PbSn11N16 [P-4m2], temperature: 300, bands: hse06, carriers: electrons, doping: 19 by r2SCAN's bands fitted to HSE06's (with spin-orbit coupling) => input bandgap (HSE06+SOC) 1.39 eV
orthorhombic Pd-Zn compound PdZn2 [Pnma, No. 62], wavelength: 633, thickness: 10 by r2SCAN, for the best-conducting or the mean polarisation (remark: above a zero of ε1 at 3.26 eV that is too damped to count) => first plasmon energy E_p (best-conducting or mean polarisation) 12.73 eV
LaIr2GeSi [I4mm] by DFT (r2SCAN) => magnetization M 0.00 Bohr magnetons per atom
cubic C3 O1 Th3 Y1 [Pm-3m, No. 221] by isotropic Eliashberg theory in PBEsol => T_c (isotropic Migdal–Eliashberg) 7.3 K